* trigonal IrAuSn2 (space group P-3m1): DFT-r2SCAN magnitude of CQ(Au) 403 MHz, highest zero-field quadrupole resonance frequency of the Au nuclei 201 MHz